First-principles data

Q: What does rVV10 give for ZrW2S5Se [Cm] (+1.5% biaxial strain in the (001) plane)?
A: The energy difference ΔE with respect to the unstrained lattice is 3.174 meV per atom and the average of the two in-plane principal stresses (tension taken as positive) is 1.582 GPa.

Task: estimate the PBEsol+D3(BJ) result for ordered Ga0.5Al0.5P [P-4m2] (uniaxially strained by +3% along [100]).
Answer: energy difference ΔE with respect to the unstrained lattice 6.845 meV per atom and uniaxial normal stress (compression negative) 3.642 GPa

Q: What does DFT (r2SCAN) give for BaZrF6 [Cmme] (+3% (001) biaxial strain, out-of-plane dimension fixed)?
A: The energy difference ΔE with respect to the unstrained lattice is 15.63 meV per atom and the average of the two in-plane principal stresses (tension taken as positive) is 5.157 GPa.

Task: estimate the DFT (r2SCAN) result for zinc-blende AlAs [F-43m] (+0.5% biaxial strain in the (111) plane).
Answer: energy difference ΔE with respect to the unstrained lattice 0.608 meV per atom and average of the two in-plane principal stresses (tension taken as positive) 0.857 GPa

Task: estimate the rMS-RPBEl result for LaPtSn [P-6m2] (ε_biax = -3.6% in the (11-20) plane) (remark: doubtful).
Answer: energy difference ΔE with respect to the unstrained lattice 20.52 meV per atom

Task: estimate the DFT (r2SCAN) result for ordered In1.5Al0.5Se3 [R3] (ε_biax = -1.5% in the (0001) plane).
Answer: energy difference ΔE with respect to the unstrained lattice 4.921 meV per atom and average of the two in-plane principal stresses (tension taken as positive) -2.195 GPa

Q: What does DFT (r2SCAN) give for cubic Hf3N4 [I-43d] (+3% uniaxial strain along [110], other dimensions held)?
A: The energy difference ΔE with respect to the unstrained lattice is 8.559 meV per atom and the uniaxial normal stress (compression negative) is 7.208 GPa.

Task: estimate the hybrid DFT (HSE06) result for In2NP [P3m1] (+1.5% (0001) biaxial strain, out-of-plane dimension fixed).
Answer: energy difference ΔE with respect to the unstrained lattice 5.560 meV per atom and average of the two in-plane principal stresses (tension taken as positive) 2.863 GPa

Task: estimate the PET-OMat-S (machine-learned potential) result for Al4P3As [Amm2] (-1.5% biaxial strain in the (010) plane).
Answer: energy difference ΔE with respect to the unstrained lattice 5.015 meV per atom and average of the two in-plane principal stresses (tension taken as positive) -2.494 GPa

Task: estimate the DFT (r2SCAN) result for KRbMg3GeP4 [P2] (uniaxially strained by -2.4% along [001]).
Answer: energy difference ΔE with respect to the unstrained lattice 1.468 meV per atom and uniaxial normal stress (compression negative) -0.800 GPa

Q: What does DFT-LDA give for Mg3BN3 [P4/mmm] (+2% (001) biaxial strain, out-of-plane dimension fixed)?
A: The energy difference ΔE with respect to the unstrained lattice is 7.033 meV per atom and the average of the two in-plane principal stresses (tension taken as positive) is 5.841 GPa.

Q: What does DFT (PBEsol) give for SnGe2N4 [Imma] (+1% biaxial strain in the (010) plane)?
A: The energy difference ΔE with respect to the unstrained lattice is 3.264 meV per atom and the average of the two in-plane principal stresses (tension taken as positive) is 4.670 GPa.

Task: estimate the DFT (PBEsol) result for BaCu2HfS4 [I222] (uniaxially strained by -2.4% along [100]).
Answer: energy difference ΔE with respect to the unstrained lattice 2.848 meV per atom and uniaxial normal stress (compression negative) -1.662 GPa

Task: estimate the PET-MAD-S 1.6 (machine-learned potential) result for MgCN2 [R-3m] (-2.4% strain along [11-20], no Poisson relaxation).
Answer: energy difference ΔE with respect to the unstrained lattice 2.916 meV per atom and uniaxial normal stress (compression negative) -3.679 GPa

Task: estimate the DFT (PBEsol) result for Sr2ZnO2Br2 [C2/m] (ε_biax = +0.5% in the (100) plane).
Answer: energy difference ΔE with respect to the unstrained lattice 0.219 meV per atom and average of the two in-plane principal stresses (tension taken as positive) 0.326 GPa

Q: What does SevenNet-0 (machine-learned potential) give for LaCu2InO4 [P-3m1] (ε_biax = +3% in the (0001) plane)?
A: The energy difference ΔE with respect to the unstrained lattice is 11.98 meV per atom and the average of the two in-plane principal stresses (tension taken as positive) is 3.751 GPa.

Q: What does rVV10 give for Ga2TeS [P63mc] (+2.4% biaxial strain in the (0001) plane)?
A: The energy difference ΔE with respect to the unstrained lattice is 8.154 meV per atom and the average of the two in-plane principal stresses (tension taken as positive) is 1.934 GPa.

Task: estimate the PET-OMat-S (machine-learned potential) result for Ru2Pt3 [R-3m] (+2.4% (0001) biaxial strain, out-of-plane dimension fixed).
Answer: energy difference ΔE with respect to the unstrained lattice 31.08 meV per atom and average of the two in-plane principal stresses (tension taken as positive) 13.05 GPa

Q: What does r2SCAN+rVV10 give for Cu3N [Pm-3m] (+3% uniaxial strain along [111], other dimensions held)?
A: The energy difference ΔE with respect to the unstrained lattice is 5.790 meV per atom and the uniaxial normal stress (compression negative) is 4.500 GPa.

Task: estimate the DFT (PBEsol) result for AlBP2 [P-4m2] (ε_biax = -1% in the (001) plane).
Answer: energy difference ΔE with respect to the unstrained lattice 2.152 meV per atom and average of the two in-plane principal stresses (tension taken as positive) -2.179 GPa

Q: What does DFT (PBEsol) give for Al3P2Sb [I-4m2] (+2% (001) biaxial strain, out-of-plane dimension fixed)?
A: The energy difference ΔE with respect to the unstrained lattice is 9.106 meV per atom and the average of the two in-plane principal stresses (tension taken as positive) is 3.058 GPa.

Q: What does PET-OMAD-S (machine-learned potential) give for Sr2GeSe4 [Ama2] (-2.25% (001) biaxial strain, out-of-plane dimension fixed)?
A: The energy difference ΔE with respect to the unstrained lattice is 5.787 meV per atom and the average of the two in-plane principal stresses (tension taken as positive) is -1.545 GPa.

Q: What does PET-OMat-S (machine-learned potential) give for In2Al2P3Sb [R3m] (+2% biaxial strain in the (11-20) plane, other dimensions held)?
A: The energy difference ΔE with respect to the unstrained lattice is 8.720 meV per atom and the average of the two in-plane principal stresses (tension taken as positive) is 2.615 GPa.

Task: estimate the vdW-DF-cx result for AlNbO4 [Pnc2] (uniaxially strained by +2.4% along [100]).
Answer: energy difference ΔE with respect to the unstrained lattice 5.305 meV per atom and uniaxial normal stress (compression negative) 7.276 GPa